DFT results

ωB97M(2)//PBE0-D3(BJ) gives gaseous TaI2 (remark: a ground state's spin is unsure) a quartet → BS doublet spin-state energy ΔE of 23.4 kJ/mol.
ωB97M-V//PBE0-D3(BJ) gives gaseous CoCl2(NCMe) (NCMe: acetonitrile) a quartet → BS doublet spin-state energy ΔE of 84.0 kJ/mol.